Simulation summary

Calculations on Na3LiSe4 (Amm2) with r2SCAN yield a formation energy of -0.91 eV atom⁻¹.
With r2SCAN, we obtain for monoclinic CdMg<sub>2</sub>Se<sub>4</sub>Sn (C2/m, monoclinic) a formation energy of -0.96 eV atom⁻¹.
With r²SCAN+D3(BJ), we obtain for MgSc2S4 (R-3m) a formation energy of -1.85 eV atom⁻¹.
With PET-OMat-S (machine-learned potential), we obtain for rhombohedral MgPbSSe (R3m, rhombohedral) a formation energy of -0.89 eV atom⁻¹.
With HSE06+D3(BJ), we obtain for rhombohedral BrH<sub>2</sub>La (R-3m, rhombohedral) (remark: doubtful: it includes the strain energy of another functional's geometry) a formation energy of -1.36 eV atom⁻¹.
Calculations on Zr4AlCdC2 (P-6m2) with PET-MAD-S 1.6 (machine-learned potential) yield a formation energy of -0.71 eV atom⁻¹.
With rMS-RPBEl, we obtain for trigonal AgAl<sub>6</sub>CuPt<sub>2</sub> (P3m1, trigonal) (remark: doubtful: it includes the strain energy of another functional's geometry) a formation energy of -0.58 eV atom⁻¹.
With LDA, we obtain for orthorhombic CdMnO<sub>5</sub>Sr<sub>2</sub> (Immm, orthorhombic) (remark: not the ground state) a formation energy of -2.37 eV atom⁻¹.
Calculations on orthorhombic Co<sub>2</sub>Ge<sub>3</sub>Sc<sub>2</sub> (Cmcm, orthorhombic) with r²SCAN+rVV10 (remark: doubtful: it includes the strain energy of another functional's geometry) yield a formation energy of -0.59 eV atom⁻¹.
Calculations on orthorhombic Ag<sub>4</sub>AuIn (Cmmm, orthorhombic) with HSE06 yield a formation energy of -0.09 eV atom⁻¹.
Calculations on Zr3NbIn2C2 (P3m1) with r2SCAN yield a formation energy of -0.78 eV atom⁻¹.
Calculations on orthorhombic silver aluminum selenide (AgAlSe<sub>2</sub>) (Amm2, orthorhombic) with r²SCAN+D3(BJ) (remark: doubtful: it includes the strain energy of another functional's geometry) yield a formation energy of -0.56 eV atom⁻¹.
Calculations on orthorhombic In<sub>3</sub>Se (Imm2, orthorhombic) with PBEsol (remark: doubtful: it relaxed to a cell whose proportions differ from the given one's by over 8%) yield a formation energy of -0.17 eV atom⁻¹.
Calculations on orthorhombic AuInSr (Pnma, orthorhombic) with SevenNet-l3i5 (machine-learned potential) yield a formation energy of -0.67 eV atom⁻¹.
With MACE-MPA-0 (machine-learned potential), we obtain for Ba3Sc2ZrO9 (P-3m1) a formation energy of -3.08 eV atom⁻¹.
With BEEF-vdW, we obtain for orthorhombic AsO<sub>4</sub>Ta (Cmc2<sub>1</sub>, orthorhombic) (remark: doubtful: it includes the strain energy of another functional's geometry) a formation energy of -2.08 eV atom⁻¹.